Calculated properties

reconstruction of clean monoclinic HfO₂(001) in which S was then put in place of O at 0.9 per nm², recoil ejection of HfS from the surface, HfS incl. shared ligands, outward surface-normal kick, 5 Hf-O, 2 S-Hf surface bonds, Hf 0.88 Å below the top atom, 1.06 nm² cell, 0 K
functional: r2SCAN
average QTAIM charge of the O atoms directly bonded to it before the impulse: -1.28 e

β-phase Si₃N₄(0001) at coverages of 6.0 NH₂ nm⁻² and 6.0 NH nm⁻², reaction Al-N-H* + SiH2Cl2 → Al-N-SiH2Cl* + HCl (next cycle's ligand exchange; following N-H* + AlMe3 → N-AlMe2* + CH4 and then N-AlMe2* + NH3 → N-AlMe(NH2)* + CH4 and then N-AlMe(NH2)* + NH3 → N-Al(NH2)2* + CH4; the grafted Al is bonded to one N and two NH2 of the surface), A_cell = 1.50 nm²
functional: HSE06-D3(BJ)//r2SCAN+rVV10
remark: r2SCAN+rVV10 missed its lab check on barriers
E(TS) − E(adsorbed reactants): 0.48 eV
ΔETS (vs. separated reactants): -1.00 eV
activation barrier for the reverse reaction, starting from the adsorbed products: 0.04 eV
overall barrier Eb (biggest climb from any state to a downstream state, up to and including desorption): 1.29 eV

amorphous phase of In-Ga-Zn-O with 1:2:1 cation stoichiometry, In atom (bonded to 5 O; to 6 O without the defect; 2.31 Å from the defect) at an O vacancy holding one H (charge +1; as H on metal; the missing O was bonded to 2 In and 1 Ga; nearest metals Ga at 1.9 Å, In at 2.3 Å, In at 2.3 Å, Zn at 3.0 Å and In at 3.7 Å)
functional: HSE06 on r2SCAN geometries
remark: such values missed their lab check, which had only other elements; a learned potential made the glass
¹¹⁵In nuclear quadrupole coupling constant (C_Q): 93 MHz

N on Si's site near the interface of pseudomorphic Si0.75Ge0.25 on Si(001), 3.1 Å into the Si0.75Ge0.25 from interface 1, at a site bonded to 4 Si
functional: TASK
remark: one site in one model; shallow levels aren't counted
energetically favoured charge state with EF at the top of the Si₀.₇₅Ge₀.₂₅ valence band: 0.00 e
lowest-energy charge state with the Fermi level at the Si₀.₇₅Ge₀.₂₅ CBM: -1 e

intermediate (IM) on the aqueous-phase pathway for Ga–O bond breaking by H₃PO₄ in the GaF₂(H₂O)-OGa(OH)₂(H₂O) cluster model of Ga₂O₃, 3 further explicit waters, etchant at 1 mol/L, a path on which the metal first binds the new group; at this point: with the bond whole and a new group other than water on the metal
functional: ωB97M-V/SMD//B3LYP-D4
WBI(Ga–O_leaving): 0.40
intrinsic atomic orbital partial charge on the central gallium atom: 1.35 e
intrinsic atomic orbital (IAO) charge of the departing oxygen: -0.81 e

a-Al₂O₃ on a-SiO₂, O vacancy (charge -2; 5.2 Å into the amorphous Al2O3 from the interface; nearest its centre are Al at 1.6 Å, Al at 1.8 Å and Al at 2.2 Å) in a stack
functional: PBEsol on HSE06 geometries
remark: atoms' shifts narrowly missed their lab check; one small model of the interface
defect-induced initial-state O 1s binding-energy shift for one atom 2.7 Å from the defect center (lower-valued of 2 site types at that distance): -1.02 eV
initial-state contribution to the defect-induced O 1s binding-energy shift ΔEB of an individual atom 2.7 Å from the defect center (algebraically higher of 2 distinct shifts at that distance): -0.48 eV
initial-state shift in the 2p binding energy of one aluminum atom caused by the defect centered 2.7 Å away: -1.29 eV
defect-induced initial-state O 1s binding-energy shift for one atom 2.8 Å from the defect center (lower-valued of 2 site types at that distance): -1.09 eV
mean initial-state O 1s core-level shift (CLS) in binding energy due to the defect for 2 atoms at 2.8 Å from its centre (higher in value of 2 inequivalent sets there): -0.57 eV
initial-state shift in the 1s binding energy of one oxygen atom caused by the defect centered 3.1 Å away: -0.69 eV

rutile TiO2 with 1 Gd for Ti and 1 F for O in 16 formula units, lowest arrangement found, stress-free, space group Cm
functional: r2SCAN+rVV10
remark: not checked against measurements; the rutile cell can't hold a distortion that may lower it; 4f levels left out
fraction of O character at the top of the valence band: 0.98
titanium character of the conduction-band-edge states: 0.96

aqueous Zr–O cleavage reaction between NH₂OH (reacting at its O site) and Zr(OH)₃-OZr(OH)₃ (a molecular model of ZrO₂), microsolvated by 3 extra waters, 1 mol/L etchant, metal binds the entering ligand first
functional: ωB97M-V/SMD//B3LYP-D4
remark: this method missed its lab check; the metal has fewer neighbors than in many solids, so may react far more easily than its film; the metal may hold too few waters; ωB97M-V's barriers on metals are below measured ones; forms with a further bridge, which can be much lower, were left out
Gibbs free energy barrier at 25 °C (largest rise from the reactants or any preceding minimum): 53.9 kJ/mol
log10 of the Eyring rate constant per bond (s⁻¹) at 25 °C and 1 M etchant: 3.4